crystal & space group & case & method & remark & result \\
\hline
molecularly adsorbed 1,3-cyclohexadiene on Ir (211) & - & 1.09 nm² cell, chd: 1,3-cyclohexadiene & rev-vdW-DF2 & a forced packing, past saturation & Φ at 3.7 adsorbates per nm² 3.63 eV; average QTAIM (Bader) charge per adsorbate at 3.7 nm⁻² -0.26 e \\
tungsten carbide (WC) & P-6m2 & free-standing 1.33 nm diameter [0001] nanowire, 38 atoms/cell, cell formula W19C19 & r2SCAN & this method missed its lab check on elements' work functions; partly reconstructed from the ideal cut; magnetic here, unlike the bulk, perhaps spuriously & workfunction ϕ 4.97 eV \\
H-adsorbed W(110) (θ = 28.3 H/nm², initially adsorbate-free surface) & - & simulation cell with a 0.85 nm² cross-section parallel to the surface & RPBE//r2SCAN+rVV10 & r2SCAN+rVV10 missed its lab check on level shifts & vacuum level relative to the Fermi level 4.25 eV; ΔΦ relative to the unmodified surface -0.39 eV \\
titanium mononitride (TiN) & Fm-3m & free-standing 1.19 nm diameter [100] nanowire, 50 atoms/cell, cell formula Ti25N25 & PBEsol on rescaled r2SCAN geometries & this method missed its lab check on elements' work functions & workfunction ϕ 2.91 eV \\
layer of adsorbed CH3O on Si/Ti-terminated C54-phase TiSi2(131) (lattice parameters a < b < c) & - & 1.11 nm² of surface per periodic cell & rev-vdW-DF2 & - & Φ at 0.9 adsorbates per nm² 4.20 eV; average QTAIM (Bader) charge per adsorbate at 0.9 nm⁻² -0.51 e; Φ at 2.7 adsorbates per nm² 4.00 eV; average QTAIM (Bader) charge per adsorbate at 2.7 nm⁻² -0.52 e; Φ at 5.4 adsorbates per nm² 3.28 eV; average QTAIM (Bader) charge per adsorbate at 5.4 nm⁻² -0.68 e \\
clean Cu(111) & - & full inhibitor layer of pentanenitrile (bound by BuCN → C5H8N* + ½ H2), 1.48 nm² slab cell, inhibitor loading 6.1 molecules/nm² & r2SCAN+rVV10 & the full layer is unfavourable at 200 °C and 100 Pa; this layer may not form & electronic work function (eWF) 3.58 eV \\
molybdenum disilicide (MoSi2) & I4/mmm & free-standing 0.82 nm diameter [110] nanowire, 18 atoms/cell, cell formula Mo6Si12 & RPBE on rescaled r2SCAN geometries & this method missed its lab check on elements' work functions & workfunction ϕ 4.56 eV \\
overlayer of CO on the Mo/N-terminated (001) surface of β-Mo2N & - & 1.08 nm² of surface per periodic cell & rev-vdW-DF2 & the surface itself rearranges; at best metastable in rev-vdW-DF2 & Φ at 14.8 adsorbates per nm² 5.98 eV; average QTAIM (Bader) charge per adsorbate at 14.8 nm⁻² -0.48 e \\
pseudomorphic Ru on bare WC(0001), ending in W & - & 3 monolayers & r2SCAN+rVV10 & - & vacuum level relative to the Fermi level 4.81 eV; d_min(first layer–W_sub) 2.72 Å; average Bader charge of the first-layer atoms -0.31 e; magnitude of the topmost atomic layer's Hirshfeld magnetic moment per atom (spin only) 0.00 μ_B; d-band center of the top layer relative to the Fermi level -1.46 eV \\
pseudomorphic Nb on Ti(0001) & - & 2 monolayers & r2SCAN+rVV10 & the slab's magnetism may be an artefact & vacuum level relative to the Fermi level 4.73 eV; d_min(first layer–Ti_sub) 2.79 Å; magnitude of the topmost atomic layer's Hirshfeld magnetic moment per atom (spin only) 0.00 μ_B; d-band center of the top layer relative to the Fermi level 0.89 eV \\
osmium (Os) & P63/mmc & free-standing 0.64 nm diameter [0001] nanowire, 10 atoms in one repeat length & PBEsol on rescaled r2SCAN geometries & this method missed its lab check on elements' work functions & workfunction ϕ 4.79 eV \\
adlayer of Cp on Si-terminated NiSi2(111) & - & 1.54 nm² of surface per periodic cell & rev-vdW-DF2 & at best metastable in rev-vdW-DF2; a forced packing, past saturation & Φ at 6.5 adsorbates per nm² 3.48 eV; average QTAIM (Bader) charge per adsorbate at 6.5 nm⁻² -0.63 e \\
Cl/Ru(0001) adlayer system with atomic Cl & - & 1.02 nm² of surface per periodic cell & rev-vdW-DF2 & - & Φ at 8.8 adsorbates per nm² 5.84 eV; average QTAIM (Bader) charge per adsorbate at 8.8 nm⁻² -0.40 e; Φ at 10.8 adsorbates per nm² 5.90 eV; average QTAIM (Bader) charge per adsorbate at 10.8 nm⁻² -0.36 e; Φ at 11.8 adsorbates per nm² 5.87 eV; average QTAIM (Bader) charge per adsorbate at 11.8 nm⁻² -0.36 e \\
platinum (Pt) & Fm-3m & free-standing 1.11 nm thick (110) film, 8-layer slab & RPBE on rescaled PBEsol geometries & this method missed its lab check on elements' work functions & workfunction ϕ 5.11 eV \\
initially unpassivated NiAl(110) with nitrogen adsorbed to an areal density of 4.3 atoms/nm² & - & simulation cell with a 0.92 nm² cross-section parallel to the surface & RPBE//r2SCAN+rVV10 & a rebuilt layer, which a real surface needn't reach; r2SCAN+rVV10 missed its lab check on level shifts & vacuum level relative to the Fermi level 4.43 eV; ΔΦ relative to the unmodified surface -0.19 eV \\
cobalt aluminide (CoAl) & Pm-3m & free-standing 0.64 nm diameter [111] nanowire, 14 atoms/cell, cell formula Al7Co7 & PBEsol & this method missed its lab check on elements' work functions & workfunction ϕ 4.54 eV \\
NH2 adlayer on the Si-terminated NbSi2 (10-12) facet & - & 1.53 nm² of surface per periodic cell & rev-vdW-DF2 & - & Φ at 5.9 adsorbates per nm² 2.88 eV; average QTAIM (Bader) charge per adsorbate at 5.9 nm⁻² -0.75 e \\
Ta grown pseudomorphically on Au(111) & - & overlayer coverage Θ = 1 monolayer & r2SCAN+rVV10 & - & vacuum level relative to the Fermi level 5.39 eV; d_min(first layer–Au_sub) 2.83 Å; average Bader charge of the first-layer atoms 0.45 e; magnitude of the topmost atomic layer's Hirshfeld magnetic moment per atom (spin only) 0.00 μ_B; d-band center of the top layer relative to the Fermi level 0.83 eV \\
initially bare Al(110), after adsorbing 13.3 S per nm² & - & 0.90 nm² cell & rev-vdW-DF2//r2SCAN+rVV10 & a rebuilt layer, which a real surface needn't reach; r2SCAN+rVV10 missed its lab check on level shifts & vacuum level relative to the Fermi level 4.75 eV; ΔΦ relative to the unmodified surface 0.49 eV \\
Ca single atom + V_S(top) + V_S(bottom), same column, in free-standing 1H-NbS2 monolayer & - & adsorption configuration, supercell of 46 atoms excluding the adatom & rev-vdW-DF2 & - & WF, atom side 5.02 eV \\
SiH adlayer on the Si-terminated Mo3Si (110) facet & - & 1.35 nm² of surface per periodic cell & rev-vdW-DF2 & - & Φ at 8.9 adsorbates per nm² 4.38 eV; average QTAIM (Bader) charge per adsorbate at 8.9 nm⁻² -0.04 e; Φ at 11.8 adsorbates per nm² 4.62 eV; average QTAIM (Bader) charge per adsorbate at 11.8 nm⁻² -0.03 e; Φ at 13.3 adsorbates per nm² 4.59 eV; average QTAIM (Bader) charge per adsorbate at 13.3 nm⁻² -0.03 e \\
adlayer of RuCp on Al-terminated RuAl(100) & - & 1.61 nm² of surface per periodic cell & rev-vdW-DF2 & - & Φ at 0.6 adsorbates per nm² 3.54 eV; average QTAIM (Bader) charge per adsorbate at 0.6 nm⁻² -1.85 e; Φ at 1.2 adsorbates per nm² 3.66 eV; average QTAIM (Bader) charge per adsorbate at 1.2 nm⁻² -1.85 e; Φ at 1.9 adsorbates per nm² 3.76 eV; average QTAIM (Bader) charge per adsorbate at 1.9 nm⁻² -1.84 e \\
Co(0001) slab with a CH3C adsorbate layer & - & 0.85 nm² of surface per periodic cell & rev-vdW-DF2 & a forced packing, past saturation & Φ at 11.8 adsorbates per nm² 3.12 eV; average QTAIM (Bader) charge per adsorbate at 11.8 nm⁻² -0.39 e; Φ at 12.9 adsorbates per nm² 2.97 eV; average QTAIM (Bader) charge per adsorbate at 12.9 nm⁻² -0.38 e \\
pseudomorphic Ag on bare ZrN(100) & - & 1 monolayer & r2SCAN+rVV10 & - & vacuum level relative to the Fermi level 4.73 eV; d_min(first layer–N_sub) 2.50 Å; average Bader charge of the first-layer atoms -0.20 e; magnitude of the topmost atomic layer's Hirshfeld magnetic moment per atom (spin only) 0.00 μ_B; d-band center of the top layer relative to the Fermi level -3.91 eV \\